ordered Hf0.5Ti0.5Se2 (No. 74), neutral selenium self-interstitial, 24-atom simulation cell; PBEsol (remark: doubtful: the moment doesn't fit the electron count, so bands are partly filled on this k-mesh); calculated E_LUMO − E_HOMO 0.000 eV